r2SCAN+rVV10 gives Rb2KScI6 (space group Fm-3m) a nearest-neighbour bond length d(Sc–I) of 2.86 Å, a nearest-neighbour bond length d(K–I) of 3.25 Å and a nearest-neighbour bond length d(Rb–I) of 4.32 Å.
r²SCAN gives Mo2Fe5AlB2 (space group P4/mbm) a nearest-neighbour bond length d(Fe–B) of 2.03 Å, a nearest-neighbour bond length d(Fe–Al) of 2.43 Å and a nearest-neighbour bond length d(Mo–B) of 2.45 Å.
r²SCAN gives PrNi9Si2 (space group I41/amd, no. 141) a nearest-neighbour bond length d(Ni–Si) of 2.32 Å and a nearest-neighbour bond length d(Pr–Ni) of 3.03 Å.
r²SCAN gives Y4C2BiSb (space group P-6m2) a nearest-neighbour bond length d(Y–C) of 2.50 Å, a nearest-neighbour bond length d(Y–Sb) of 3.20 Å and a nearest-neighbour bond length d(Y–Bi) of 3.33 Å.
r2SCAN+U predicts that K2NiNp3O12 (space group P-1) has a nearest-neighbour bond length d(Np–O) of 1.85 Å, a nearest-neighbour bond length d(Ni–O) of 2.00 Å and a nearest-neighbour bond length d(K–O) of 2.77 Å.
r²SCAN predicts that AgCuTiS3 (space group P21/m, no. 11) has a nearest-neighbour bond length d(Cu–S) of 2.24 Å, a nearest-neighbour bond length d(Ti–S) of 2.37 Å and a nearest-neighbour bond length d(Ag–S) of 2.70 Å.
r2SCAN+rVV10 gives C6H5AlO6P2 (space group P21/c, no. 14) a nearest-neighbour bond length d(H–O) of 0.98 Å, a nearest-neighbour bond length d(H–C) of 1.08 Å, a C–C nearest-neighbor distance of 1.39 Å, a nearest-neighbour bond length d(P–O) of 1.51 Å and a nearest-neighbour bond length d(Al–O) of 1.79 Å.
r²SCAN gives SrRh4As2 (space group P42/mnm, no. 136) a nearest-neighbour bond length d(Rh–As) of 2.50 Å and a nearest-neighbour bond length d(Sr–As) of 3.00 Å.
r2SCAN+rVV10 gives SbBO3 (space group Cc, no. 9) a nearest-neighbour bond length d(B–O) of 1.37 Å and a nearest-neighbour bond length d(Sb–O) of 1.99 Å.
r2SCAN+U predicts that FeTa2O6 (space group Pbcn, no. 60) has a nearest-neighbour bond length d(Ta–O) of 1.82 Å and a nearest-neighbour bond length d(Fe–O) of 2.06 Å.
r²SCAN predicts that MgAg8Ga2 (space group C2/m, no. 12) has a nearest-neighbour bond length d(Ag–Ga) of 2.75 Å and a nearest-neighbour bond length d(Mg–Ag) of 2.85 Å.
r²SCAN predicts that LaAc3N4 (space group Cmmm) has a nearest-neighbour bond length d(La–N) of 2.70 Å and a nearest-neighbour bond length d(Ac–N) of 2.74 Å.
r²SCAN gives SrCo4Si6 (space group I-42m) a nearest-neighbour bond length d(Co–Si) of 2.21 Å and a nearest-neighbour bond length d(Sr–Co) of 2.98 Å.
r²SCAN predicts that Ce2Rh3Ge5 (space group Ibam, no. 72) has a nearest-neighbour bond length d(Rh–Ge) of 2.42 Å and a nearest-neighbour bond length d(Ce–Ge) of 3.02 Å.
r2SCAN+U gives Mg9V10O24 (space group P-1, no. 2) a nearest-neighbour bond length d(Mg–O) of 1.83 Å and a nearest-neighbour bond length d(V–O) of 1.96 Å.
r²SCAN gives Tl3IrF6 (space group Immm, no. 71) a nearest-neighbour bond length d(Ir–F) of 2.01 Å and a nearest-neighbour bond length d(Tl–F) of 2.63 Å.